Calculated properties

compound & system & method & remark & result \\
\hline
gaseous GaMe(Me-amd) & name: (N,N'-dimethylacetamidinato)(methyl)gallium & CCSD(T)//ωB97X-D3(BJ) & not checked against measurements & IE_v 6.34 eV; adiabatic ionisation potential (AIP) 5.14 eV; vertical electron affinity (VEA) 0.33 eV; AEA 0.85 eV; VDE of the anion 1.35 eV \\
gaseous TaF4(NCO) & name: tetrafluoro(isocyanato)tantalum & CCSD(T)//ωB97X-D3(BJ) & not checked against measurements & IE_v 12.31 eV; adiabatic ionisation potential (AIP) 10.91 eV; vertical electron affinity (VEA) 0.91 eV; AEA 1.49 eV; VDE of the anion 2.66 eV \\
gaseous TaF4(SMe) & name: tetrafluoro(methanethiolato)tantalum & CCSD(T)//ωB97X-D3(BJ) & not checked against measurements & IE_v 10.33 eV; adiabatic ionisation potential (AIP) 9.36 eV; vertical electron affinity (VEA) 0.86 eV; AEA 1.40 eV; VDE of the anion 1.90 eV \\
gaseous Sb(tBu)Cl2 & name: (tert-butyl)dichloroantimony & r²SCAN-D4//ωB97X-D3(BJ) & not checked against measurements & IE_v 8.70 eV; adiabatic ionisation potential (AIP) 8.15 eV; AEA 1.52 eV; VDE of the anion 2.94 eV \\
gaseous Nb(tBu)F4 & name: (tert-butyl)tetrafluoroniobium & r²SCAN-D4//ωB97X-D3(BJ) & not checked against measurements & IE_v 9.58 eV; vertical electron affinity (VEA) 0.78 eV; AEA 1.38 eV; VDE of the anion 1.78 eV \\
gaseous Cr(C2H4)(CO)5 & name: pentacarbonyl(ethylene)chromium & r²SCAN-D4//ωB97X-D3(BJ) & not checked against measurements; the double hybrid and the other functionals disagree & IE_v 8.10 eV; adiabatic ionisation potential (AIP) 7.95 eV \\
gaseous CoCp(vtms) & name: (cyclopentadienyl)(vinyltrimethylsilane)cobalt & ωB97M-V//ωB97X-D3(BJ) & not checked against measurements & IE_v 7.16 eV; AEA 0.82 eV; VDE of the anion 0.94 eV \\
gaseous TaMeCl4 & name: tetrachloro(methyl)tantalum & CCSD(T)//ωB97X-D3(BJ) & not checked against measurements & IE_v 10.89 eV; adiabatic ionisation potential (AIP) 9.10 eV; vertical electron affinity (VEA) 1.91 eV; AEA 2.21 eV; VDE of the anion 2.45 eV \\